Calculated properties

GFN1-xTB (tight binding) gives Ge₂Si₂C (space group R3m) an average DOS within approximately ±0.4 eV of the Fermi level of 0.186 states/eV per atom, a shear modulus (VRH average) of 33.65 GPa, a polycrystalline Young's modulus (Hill) of 89.75 GPa, a single-crystal elastic constant C11 of 125.7 GPa, a single-crystal elastic constant C12 of 76.04 GPa and a single-crystal elastic constant C13 of 55.88 GPa.

DFT-PBE gives a film with its surfaces parallel to the (111) planes of Bi₃La (thickness t ≈ 9 Å) (remark: doubtful) an average DOS within approximately ±0.2 eV of the Fermi level of 0.553 states/eV per atom.

DFT-r2SCAN predicts that a (112̄0)-oriented surface of Hg₂CdSeTe₂ (space group P3m1) (6.9 Å thick film) has an E_vac − E_VBM of 5.31 eV.

DFT-PBE gives rock salt ScN (space group Fm3̄m) an a-axis lattice constant of 4.510 Å, a mass per unit volume of 4.268 g/cm3, a mean nearest-neighbour (NN) spacing of 2.255 Å and a shortest nearest-neighbor distance of 2.255 Å. When it is measured, a = 4.502 Å (rocksalt) and the density is 4.34 g/cm³ (NaCl type, 298 K).